First-principles data

Crystal	Space group	Case	Theory	Remark	Mean phonon-defect scattering rate (0.5 THz) [ns⁻¹]	Mean phonon-defect scattering rate (1 THz) [ns⁻¹]	Mean phonon-defect scattering rate (1.5 THz) [ns⁻¹]	Mean phonon-defect scattering rate (2 THz) [ns⁻¹]	Mean phonon-defect scattering rate (3 THz) [ns⁻¹]
zinc-blende GaP	F-43m	Cl on P's site, charge +2, no free-carrier scattering, 1e20 defects/cm³	r2SCAN + T-matrix and Boltzmann transport	this method missed its lab check on dopants that give free carriers; the defect's scattering is probably a little low	0.027	0.55	4.7	48	45